First-principles data

When Pt₅Pd (C2/m, monoclinic) (-2.25% uniaxial strain parallel to [010]) is calculated with DFT (r2SCAN), the a-axis length is 12.26 Å, the b is 2.717 Å, the c is 5.605 Å, the crystallographic density D_x is 19.76 g/cm³, the average nearest-neighbor distance is 2.717 Å and the smallest first-neighbour distance of platinum is 2.717 Å.
We ran rVV10 on AgPt₄Sr₂Sb₃ (P4̄m2, tetragonal) (-4.5% uniaxial strain parallel to [001]) and found that its computed band gap E_g is 0.00 eV.
We ran PET-OMat-S (machine-learned potential) on CdIn₂Zr₅ (I4/mmm, tetragonal) and found that its heat of formation is -0.20 eV atom⁻¹.
We ran LAK on PtCo₇ (Fmm2, orthorhombic) and found that its magnetization M is 1.65 μB/atom.
When PdMoTiSi₃ (Amm2, orthorhombic) is calculated with OFR2 (remark: doubtful: it includes the strain energy of another functional's geometry), the heat of formation is -0.33 eV atom⁻¹.
When Cd₅ZnS₂Te₄ (P3m1, trigonal) is calculated with DFT-PBEsol (remark: without LO-TO splitting), the top zone-centre optical mode is 302 1/cm.
When YNaRbCsCl₆ (F4̄3m, cubic) ((001) in-plane biaxial strain of -1.6%) is calculated with DFT-PBEsol (remark: doubtful), the directionally averaged hole effective mass (harmonic mean) is 1.624 m0.
When AuBa₂S₂Br (R3̄m, rhombohedral) is calculated with SCAN, the electron band mass is 0.74 m0.
When Nb₇C₂N₅ (Immm, orthorhombic) ((010) in-plane biaxial strain of +2%) is calculated with DFT-PBEsol, the V/N is 11.0 Å³ per atom.
When Zr4Fe2Pt2SbAs3 (C2) (-1.5% biaxial strain in the (100) plane) is calculated with DFT (r2SCAN), the a-axis length is 13.53 Å, the b is 6.003 Å, the c is 6.020 Å, the crystallographic density D_x is 9.177 g/cm³, the average nearest-neighbor distance is 2.548 Å and the smallest first-neighbour distance of arsenic is 2.523 Å.
We ran DFT (r2SCAN) on Mn5Ni7 (Cmmm) and found that its polycrystalline longitudinal sound velocity is 5.411 km s⁻¹, its transverse elastic wave velocity in the polycrystal is 2.753 km s⁻¹ and its elastic-constant Debye temperature T_D is 400.6 K.
When Bi₂LaO₄I (P4/mmm, tetragonal) is calculated with BEEF-vdW, the shear modulus (VRH average) is 29.38 GPa, the isotropic Young's modulus in the Voigt–Reuss–Hill (VRH) scheme is 75.39 GPa, the elastic stiffness constant C11 is 133.6 GPa, the elastic stiffness constant C12 is 61.71 GPa and the elastic stiffness constant C13 is 26.32 GPa.